First-principles data

| compound | case | functional | remark | result |
|---|---|---|---|---|
| 2×2 adatom structure of clean Si(111) | reaction SiH2Cl2(g) → SiH2Cl* + Cl* (dissociative adsorption; SiH2Cl goes to the Si rest atom and Cl to the Si adatom) at an adatom and the nearest rest atom (bare Si and bare Si), surface supercell of 1.54 nm² | r²SCAN+rVV10 | - | difference in zero-point energy between the transition state and the adsorbed state -0.01 eV; ZPE correction to the apparent activation barrier, measured from the separated reactants 0.00 eV; ΔE_ZPE of adsorption, prior to reaction 0.01 eV; ZPE(product) − ZPE(separated reactants) 0.03 eV |
| OH-terminated α-quartz SiO2(0001) (geminal silanols, 9.7 OH/nm²) | etch step (*O)2SiF2 + NH3(g) → (*O)SiF2(NH2) + *OH (NH3 breaking the Si-O back bond), in-plane cell area of 1.44 nm² | r²SCAN+rVV10 | - | change in zero-point energy from the adsorbed reactant to the transition state 0.02 eV; change in zero-point energy from the separated reactants to the transition state 0.12 eV; ΔZPE_ads (before reaction) 0.1 eV; ZPE correction to ΔE_rxn (product relative to separated reactants) 0.08 eV |
| Si(001)-2×1 surface with a single subsurface Ge atom beneath the reactive site, otherwise clean | reaction SiH2* → SiH* + H* (decomposition of an adsorbed fragment; the group's H moves to a surface Si atom that is bonded to its site) bridging neighbouring atoms of two dimers in one row (Si and Si), surface supercell of 2.36 nm² | r²SCAN+rVV10 | - | zero-point energy correction to the activation energy -0.09 eV |
| GaN(10-10) clean surface | reaction Al(CH3)3(g) → Al(CH3)2* + CH3* (dissociative adsorption; Al(CH3)2 goes to the N atom and CH3 to the Ga atom) at two top atoms that surface each other across a trough (bare Ga and bare N), surface supercell of 1.32 nm² | r²SCAN+rVV10 | - | difference in zero-point energy between the transition state and the adsorbed state 0.02 eV; ZPE correction to the apparent activation barrier, measured from the separated reactants 0.01 eV; ΔE_ZPE of adsorption, prior to reaction -0.01 eV; ZPE(product) − ZPE(separated reactants) 0.03 eV |
| otherwise H-covered Si(001)-2×1 | reaction Si2H6(g) → SiH3* + SiH3* (dissociative adsorption; SiH3 goes to the As atom and SiH3 to the Si atom) at the two atoms of one dimer (bare Si and bare As), 2.36 nm² cell | r²SCAN+rVV10 | - | difference in zero-point energy between the transition state and the adsorbed state -0.06 eV; ZPE correction to the apparent activation barrier, measured from the separated reactants -0.03 eV; ΔE_ZPE of adsorption, prior to reaction 0.03 eV; ZPE(product) − ZPE(separated reactants) 0.04 eV |
| hydroxylated α-Al2O3(0001), with 5.1 terminal OH and 5.1 bridging OH per nm² | etch step *Al + *OH + HF(g) → *Al-F + H2O(g) (HF turning OH into H2O), cell area 1.37 nm² | r²SCAN+rVV10 | - | ZPVE correction to the activation barrier from the adsorbed state -0.03 eV; zero-point vibrational energy correction to the TS energy, with separated reactants as the zero of energy 0.06 eV; zero-point vibrational energy correction to the adsorption energy before reaction 0.09 eV; reaction ZPE change, ΔZPE_rxn (separated products minus separated reactants) 0.02 eV |
| chlorine-terminated m-HfO2(-111) with a Cl surface density of 9.2 nm⁻² | ligand transfer Cl* + Hhfac → hfac* + HCl, which hands hfac to a top Hf atom (originally bonded to 4 O and 3 Cl), cell area 1.31 nm² | r²SCAN+rVV10 | includes the strain of a crowded layer; the saddle may be that of another motion | ZPVE correction to the activation barrier from the adsorbed state -0.11 eV; zero-point vibrational energy correction to the TS energy, with separated reactants as the zero of energy -0.09 eV |
| Mo(110) whose terrace holds 0.9 F atoms per nm² | etch step *MoOF2 + *F → MoOF3(g) (the Mo is an adatom, and takes F from the terrace), cell area 1.12 nm² | r²SCAN+rVV10 | - | ZPE correction to the activation energy 0.00 eV |
| otherwise adsorbate-free GaN(10-10) surface | reaction CH3* + H* → CH4(g) (recombinative desorption) at two bonded surface atoms (Al-CH3 and N-H), surface supercell of 1.32 nm² | r²SCAN+rVV10 | - | zero-point energy correction to the activation energy -0.12 eV; ZPE(separated products) − ZPE(initial state) -0.06 eV |
| H-capped In0.5Ga0.5P(001)-2×2 | reaction SiH4(g) + H* → SiH3* + H2(g) (exchange with a surface group; the molecule's H atom bonds to the surface group's H atom, and the rest of the molecule stays on the surface) at a surface P atom, one H per dimer, 1.28 nm² cell | r²SCAN+rVV10 | one random arrangement of the alloy | difference in zero-point energy between the transition state and the adsorbed state -0.04 eV; ZPE correction to the apparent activation barrier, measured from the separated reactants -0.01 eV; ΔE_ZPE of adsorption, prior to reaction 0.04 eV; difference in zero-point energy between the separated products and the separated reactants (products minus reactants) -0.12 eV |
| Re(0001) whose terrace holds 1.0 O atoms per nm² | etch step *ReO2 + *O → ReO3(g) (the Re is an adatom, and takes O from the terrace), cell area 1.05 nm² | r²SCAN+rVV10 | - | ZPE correction to the activation energy -0.03 eV |
| otherwise H-covered Ge(001)-2×1 under −1.5% in-plane strain | reaction Cl* + H* → HCl(g) (recombinative desorption) with one atom from each of two neighbouring top atoms that aren't dimerised (GeH-Cl and GeH-H), surface supercell of 2.48 nm² | r²SCAN+rVV10 | - | zero-point energy correction to the activation energy -0.13 eV; ZPE(separated products) − ZPE(initial state) -0.06 eV |